Computed values

Formula & Symmetry & Case & Theory & Remark & Result \\
\hline
diamond cubic Si & - & (Zn$_{Si}$–Cu$_{i}$) defect complex, in the q = -1 charge state & DFT-r2SCAN & such values missed their lab check; one k-point can split like atoms by about 0.3 eV; the frozen core may make Si's shifts 10 to 20% too large & ΔE$_{B}$(Si 2p) relative to the perfect crystal (initial state, mean of 3 atoms 2.2 Å from the defect centre) -0.67 eV; ΔE$_{B}$(Si 2p) relative to the perfect crystal (initial state, mean of 3 atoms 3.2 Å from the defect centre) -0.18 eV; initial-state Si 2p core-level shift ΔE$_{B}$ with respect to the perfect crystal for the atom at 3.4 Å from the defect centre -0.86 eV; ΔE$_{B}$(Si 2p) relative to the perfect crystal (initial state, mean of 3 atoms 3.7 Å from the defect centre) -0.10 eV; initial-state Si 2p core-level shift ΔE$_{B}$ with respect to the perfect crystal for the atom at 3.9 Å from the defect centre -0.33 eV; ΔE$_{B}$(Si 2p) relative to the perfect crystal (initial state, mean of 3 atoms 4.7 Å from the defect centre) -0.39 eV \\
α-quartz SiO$_{2}$ & P3$_{2}$21, no. 154 & O$_{i}$, in the q = 0 charge state & DFT-r2SCAN & such values missed their lab check; the frozen core may make Si's shifts 10 to 20% too large & initial-state Si 2p core-level shift ΔE$_{B}$ with respect to the perfect crystal for the atom at 1.7 Å from the defect centre -0.06 eV; initial-state Si 2p core-level shift ΔE$_{B}$ with respect to the perfect crystal for the atom at 2.5 Å from the defect centre 0.02 eV; initial-state Si 2p core-level shift ΔE$_{B}$ with respect to the perfect crystal for the atom at 3.4 Å from the defect centre -0.07 eV; initial-state Si 2p core-level shift ΔE$_{B}$ with respect to the perfect crystal for the atom at 3.6 Å from the defect centre 0.02 eV; initial-state Si 2p core-level shift ΔE$_{B}$ with respect to the perfect crystal for the atom at 4.3 Å from the defect centre 0.10 eV \\
β-Si3N4 & P63/m & Al on Si's site next to a vacancy of N, charge 0, on the N site with 3 Si at 1.73 Å & DFT-r2SCAN & such values missed their lab check; the frozen core may make Si's shifts 10 to 20% too large & initial-state Si 2p core-level shift ΔE$_{B}$ with respect to the perfect crystal for the atom at 2.2 Å from the defect centre 0.52 eV; initial-state Si 2p core-level shift ΔE$_{B}$ with respect to the perfect crystal for the atom at 2.3 Å from the defect centre 0.51 eV; ΔE$_{B}$(Si 2p) relative to the perfect crystal (initial state, mean of 2 atoms 3.1 Å from the defect centre) -0.26 eV \\